Calculated properties

At the scalar-relativistic PBE0 level, the isolated neutral Fe–Sn diatomic system (lowest electronic state found, relative to the separate atoms) (remark: not checked against measurements) shows an interaction energy at a separation of 2.2 Å of -1.228 eV.

At the DFT-r2SCAN level, the Zr vacancy on Si/Zr-terminated C49 ZrSi2(001) (ideal cut) (remark: this method missed its lab check on pure metals' adatoms; its lowest form is Si vacancy plus Si on Zr's site; a lower path may exist; a lower form of the defect may exist; may not be converged with the cell's size; this ideal face wouldn't be stable in equilibrium) shows an activation energy for migration along [100] of 2.40 eV, an Ea of diffusion ∥ [100], formation energy included, stoichiometric crystal at 300 °C of 2.66 eV, a barrier height for diffusion in the [100] direction (lowest metastable state on the path taken as zero) of 2.11 eV and an energy of the saddle point for diffusion in the [100] direction with respect to the unreconstructed defect of 1.84 eV.